Computed values

crystal, symmetry, case, functional, remark, weak-field ordinary Hall coefficient at 295 K with the magnetic field along the a axis [×10⁻¹⁰ m³/C], low-field Hall coefficient R0 for H ∥ b at T = 295 K [×10⁻¹⁰ m³/C], low-field ordinary Hall coefficient RH at 295 K for B ∥ c [×10⁻¹⁰ m³/C], "ordinary Hall effect (OHE) coefficient averaged over orientations at 295 K (weak field, negative for electrons) [×10⁻¹⁰ m³/C]"
intermetallic CaPdSn, Pnma, "at the r2SCAN equilibrium geometry, lattice constants ordered b < a < c", r2SCAN + Boltzmann transport with a constant relaxation time, this method missed its lab check on Hall coefficients for a constant mean free path, 2.75, -2.44, -1.69, -0.458